Simulation summary

* orthorhombic InNbH$_{5}$ (Imma): PET-MAD-S 1.6 (machine-learned potential) lowest optical-branch frequency at the BZ center (negative for an imaginary mode) -635.6 cm^-1